DFT results

When Pd2PtSn4 (C2/m) is calculated with r²SCAN, the mean Pt-site bond distance (CN = 8) is 2.780 angstrom. When Ti3Co2PtSi3 (Cm) is calculated with r²SCAN, the mean Pt-site bond distance (CN = 8) is 2.595 angstrom. When PtAg2Sn4 (C2/m) is calculated with r²SCAN, the mean Pt-site bond distance (CN = 8) is 2.795 angstrom. When Nb2PtTa8 (C2/m) is calculated with r²SCAN, the mean Pt-site bond distance (CN = 8) is 2.837 angstrom.